Within hybrid DFT (HSE06), AgCd2AlTe4 (I-42m) is found to have a calculated band gap of 1.76 eV.
Cs₂BiAuF₆ (Fm-3m, cubic) was studied in r2SCAN+rVV10, where its calculated band gap equals 1.53 eV.
Within DFT (r2SCAN), KCoPt₃O₈ (Cm, monoclinic) (NM calculation) is found to have a calculated band gap of 1.06 eV.
Nd3O4Cl (Pmma) was studied in DFT (r2SCAN) (remark: 4f levels left out), where its calculated band gap equals 1.77 eV.